DFT results

We ran PET-OMat-S (machine-learned potential) on cubic ScSe (scandium monoselenide) (Fm-3m) (fixed ScS cell) and found that its bulk modulus is 145 GPa.
When monoclinic sodium azide (pressure: 3 GPa) is calculated with GW (G0W0 from PBE), the theoretical energy gap is 7.84 eV.
We ran r2SCAN on trigonal Cd5ZnS5Se (P31m) and found that its mass density is 4.821 g/cc, its mean nearest-neighbor separation is 2.468 Å, its unit-cell parameter a is 7.142 Å, its c is 6.759 Å and its average Zn-site bond length (4 nearest neighbors) is 2.385 Å.
We ran LDA on Ta2NbSe2Te4 (Cm) (+0.75% uniaxial strain along [001]) and found that its theoretical energy gap is 0.00 eV.
When monoclinic cobalt platinum nickel silicide CoPt4Ni3Si8 (Pm) (uniaxial strain ∥ [001]: +1.6%) is calculated with PBE, the average transverse strain is -0.493 %.
We ran LDA on monoclinic HMnO2 (P21/c) (uniaxial strain ∥ [100]: -1.5%) and found that its magnetic moment per atom is 0.50 μB/atom.
We ran PBEsol on orthorhombic niobium tungsten oxide NbWO5 (Amm2) ((001) in-plane biaxial strain of +2.4%, no out-of-plane cell relaxation) and found that its electronic DOS in a window of about ±0.2 eV centered on the Fermi energy is 0.476 states/eV per atom, its strain energy per atom is 25.98 meV/atom and its mean biaxial stress (tension positive) is 12.80 GPa.
We ran r2SCAN+rVV10 on Al2PSb (R3m) (+2% biaxial strain in the (0001) plane) and found that its theoretical E_g^dir is 0.719 eV.